Simulation summary

crystal & case & method & remark & result \\
\hline
anatase cell of 16 TiO$_2$ units with lanthanum replacing 1 of the titanium atoms and 1 Li in the interstices & lowest arrangement found, stress-free, space group P1 & r²SCAN+rVV10 & not checked against measurements & mean distance between lanthanum and its coordinating neighbours 2.338 Å; shortest nearest-neighbour bond length at La sites 2.298 Å; effective number of neighbours coordinating lanthanum 5.9; largest La displacement magnitude u$_{max}$ from ideal positions 0.05 Å; mean distance between titanium and its coordinating neighbours 1.938 Å; shortest nearest-neighbour bond length at Ti sites 1.718 Å \\
lanthanum and tantalum co-doped HfO$_2$, monoclinic P21/c polymorph, 6.25% and 6.25% of cation sites respectively & clamped to the polar phase's (001) plane at +2% biaxial strain, in its own lowest orientation, one quasi-random Hf28La2Ta2O64 cell & r²SCAN+rVV10 & - & average bond length l$_{av}$ of La 2.350 Å; average bond length l$_{av}$ of Ta 2.034 Å \\